Calculated properties

crystal, space group, system, method, result
Pt4InSb3, "P63/mmc, No. 194", "(10-10) surface plane, slab: large", the study of adsorption in BEEF-vdW (on RPBE's structures), Bayesian error estimate σ for the adsorption energy of hydrogen (BEEF-vdW) 0.12 eV; σ(E_ads) of CO from the BEEF-vdW ensemble 0.15 eV; Bayesian error estimate (BEEF-vdW) for the difference in hydrogen and CO adsorption energies 0.09 eV
SmRh4B4, "P42/nmc, No. 137", (001) surface plane, the study of adsorption in BEEF-vdW (on RPBE's structures), Bayesian error estimate σ for the adsorption energy of hydrogen (BEEF-vdW) 0.05 eV; σ(E_ads) of CH3 from the BEEF-vdW ensemble 0.09 eV; Bayesian error estimate (BEEF-vdW) for the difference in hydrogen and CH3 adsorption energies 0.06 eV
Ta2Al2GeSi, "Amm2, No. 38", "(001) surface plane, slab: large", the study of adsorption in BEEF-vdW (on RPBE's structures), Bayesian error estimate σ for the adsorption energy of hydrogen (BEEF-vdW) 0.07 eV; Bayesian error estimate σ for the adsorption energy of nitrogen (BEEF-vdW) 0.21 eV; spread of the difference between the H* and N* binding energies across the BEEF-vdW ensemble 0.22 eV
Hf3GeN, Cmcm, (130) surface, the study of adsorption in BEEF-vdW (on RPBE's structures), Bayesian error estimate σ for the adsorption energy of hydrogen (BEEF-vdW) 0.08 eV
pentaniobium trisilicide, "I4/mcm, No. 140", (001) surface plane, the study of adsorption in BEEF-vdW (on RPBE's structures), Bayesian error estimate σ for the adsorption energy of hydrogen (BEEF-vdW) 0.07 eV
ordered Zr0.75Ti0.25C, "R-3m, No. 166", "(01-18) surface plane, slab: large", the study of adsorption in BEEF-vdW (on RPBE's structures), Bayesian error estimate σ for the adsorption energy of hydrogen (BEEF-vdW) 0.14 eV; Bayesian error estimate σ for the adsorption energy of nitrogen (BEEF-vdW) 0.23 eV; spread of the difference between the H* and N* binding energies across the BEEF-vdW ensemble 0.15 eV
NiAg27In4, Pm-3m, "(111) surface, slab: large", the study of adsorption in BEEF-vdW (on RPBE's structures), Bayesian error estimate σ for the adsorption energy of hydrogen (BEEF-vdW) 0.09 eV; Bayesian error estimate σ for the adsorption energy of chlorine (BEEF-vdW) 0.14 eV; spread of the difference between the H* and Cl* binding energies across the BEEF-vdW ensemble 0.14 eV
Pd3Au3Zn2Al4, "P-3m1, No. 164", "(01-14) surface plane, slab: large", the study of adsorption in BEEF-vdW (on RPBE's structures), Bayesian error estimate σ for the adsorption energy of hydrogen (BEEF-vdW) 0.07 eV; σ(E_ads) of CO from the BEEF-vdW ensemble 0.14 eV; Bayesian error estimate (BEEF-vdW) for the difference in hydrogen and CO adsorption energies 0.09 eV
Chevrel-phase Mo3S4, -, "(10-11) surface plane, slab: large", the study of adsorption in BEEF-vdW (on RPBE's structures), Bayesian error estimate σ for the adsorption energy of hydrogen (BEEF-vdW) 0.11 eV
YPd5As, P4/mmm, "(001) surface, slab: large", the study of adsorption in BEEF-vdW (on RPBE's structures), Bayesian error estimate σ for the adsorption energy of hydrogen (BEEF-vdW) 0.10 eV; Bayesian error estimate σ for the adsorption energy of oxygen (BEEF-vdW) 0.13 eV; spread of the difference between the H* and O* binding energies across the BEEF-vdW ensemble 0.16 eV
Cu3Au-type Mn3Ge, -, (111) surface plane, the study of adsorption in BEEF-vdW (on RPBE's structures), Bayesian error estimate σ for the adsorption energy of hydrogen (BEEF-vdW) 0.15 eV; Bayesian error estimate σ for the adsorption energy of nitrogen (BEEF-vdW) 0.34 eV; spread of the difference between the H* and N* binding energies across the BEEF-vdW ensemble 0.23 eV
CoTe3, Pnnm, "(001) surface, slab: large", the study of adsorption in BEEF-vdW (on RPBE's structures), Bayesian error estimate σ for the adsorption energy of hydrogen (BEEF-vdW) 0.12 eV; Bayesian error estimate σ for the adsorption energy of sulfur (BEEF-vdW) 0.13 eV; spread of the difference between the H* and S* binding energies across the BEEF-vdW ensemble 0.10 eV
BaPtSb, "P213, No. 198", "(110) surface plane, slab: large", the study of adsorption in BEEF-vdW (on RPBE's structures), Bayesian error estimate σ for the adsorption energy of hydrogen (BEEF-vdW) 0.10 eV; σ(E_ads) of CO from the BEEF-vdW ensemble 0.17 eV; Bayesian error estimate (BEEF-vdW) for the difference in hydrogen and CO adsorption energies 0.11 eV
Fe3Co14Ni6B6, "R-3m, No. 166", (0001) surface plane, the study of adsorption in BEEF-vdW (on RPBE's structures), Bayesian error estimate σ for the adsorption energy of hydrogen (BEEF-vdW) 0.07 eV; σ(E_ads) of OH from the BEEF-vdW ensemble 0.22 eV; Bayesian error estimate (BEEF-vdW) for the difference in hydrogen and OH adsorption energies 0.24 eV
Ta3SiC, "Cmcm, No. 63", (130) surface plane, the study of adsorption in BEEF-vdW (on RPBE's structures), Bayesian error estimate σ for the adsorption energy of hydrogen (BEEF-vdW) 0.06 eV; Bayesian error estimate σ for the adsorption energy of nitrogen (BEEF-vdW) 0.29 eV; spread of the difference between the H* and N* binding energies across the BEEF-vdW ensemble 0.26 eV
NiCo3Ge6Te6, "R-3, No. 148", "(10-11) surface plane, slab: large", the study of adsorption in BEEF-vdW (on RPBE's structures), Bayesian error estimate σ for the adsorption energy of hydrogen (BEEF-vdW) 0.08 eV; Bayesian error estimate σ for the adsorption energy of oxygen (BEEF-vdW) 0.31 eV; spread of the difference between the H* and O* binding energies across the BEEF-vdW ensemble 0.29 eV
Ti7TaN8, "Fm-3m, No. 225", "(100) surface plane, slab: large", the study of adsorption in BEEF-vdW (on RPBE's structures), Bayesian error estimate σ for the adsorption energy of hydrogen (BEEF-vdW) 0.23 eV
Ni3RhAs4Se4, P1, "(100) surface, slab: large", the study of adsorption in BEEF-vdW (on RPBE's structures), Bayesian error estimate σ for the adsorption energy of hydrogen (BEEF-vdW) 0.13 eV; Bayesian error estimate σ for the adsorption energy of sulfur (BEEF-vdW) 0.21 eV; spread of the difference between the H* and S* binding energies across the BEEF-vdW ensemble 0.19 eV
Sc6Mg6ReAu11Sn12, "Pm, No. 6", (100) surface plane, the study of adsorption in BEEF-vdW (on RPBE's structures), Bayesian error estimate σ for the adsorption energy of hydrogen (BEEF-vdW) 0.14 eV; Bayesian error estimate σ for the adsorption energy of sulfur (BEEF-vdW) 0.17 eV; spread of the difference between the H* and S* binding energies across the BEEF-vdW ensemble 0.20 eV
Hf2SiAs3, "P-4m2, No. 115", "(001) surface plane, slab: large", the study of adsorption in BEEF-vdW (on RPBE's structures), Bayesian error estimate σ for the adsorption energy of hydrogen (BEEF-vdW) 0.07 eV
Nb2SiP2, "Pmmn, No. 59", "(001) surface plane, slab: large", the study of adsorption in BEEF-vdW (on RPBE's structures), Bayesian error estimate σ for the adsorption energy of hydrogen (BEEF-vdW) 0.07 eV
CaCo2P2, "I4/mmm, No. 139", (001) surface plane, the study of adsorption in BEEF-vdW (on RPBE's structures), Bayesian error estimate σ for the adsorption energy of hydrogen (BEEF-vdW) 0.16 eV; Bayesian error estimate σ for the adsorption energy of nitrogen (BEEF-vdW) 0.20 eV; spread of the difference between the H* and N* binding energies across the BEEF-vdW ensemble 0.11 eV
Pd2ZnSi, "P21, No. 4", "(10-2) surface plane, slab: large", the study of adsorption in BEEF-vdW (on RPBE's structures), Bayesian error estimate σ for the adsorption energy of hydrogen (BEEF-vdW) 0.10 eV; σ(E_ads) of CO from the BEEF-vdW ensemble 0.12 eV; Bayesian error estimate (BEEF-vdW) for the difference in hydrogen and CO adsorption energies 0.07 eV
Ti3Cd2Al, "P4mm, No. 99", "(001) surface plane, slab: large", the study of adsorption in BEEF-vdW (on RPBE's structures), Bayesian error estimate σ for the adsorption energy of hydrogen (BEEF-vdW) 0.11 eV; Bayesian error estimate σ for the adsorption energy of nitrogen (BEEF-vdW) 0.33 eV; spread of the difference between the H* and N* binding energies across the BEEF-vdW ensemble 0.27 eV